Computed values

With r²SCAN, we obtain for a gadolinium substitutional on zirconium (Gd_Zr) in rhombohedral Pb₂ZrTiO₆ (PZT 50/50) (R3m) (remark: this charge state isn't settled) a distance between Gd and its nearest neighbor O in the +1 charge state of 2.14 Å, a Gd dopant offset from the lattice site at q = +1 of 0.30 Å, a distance between Gd and its nearest neighbor O in the -1 charge state of 2.15 Å and a Gd dopant offset from the lattice site at q = -1 of 0.18 Å.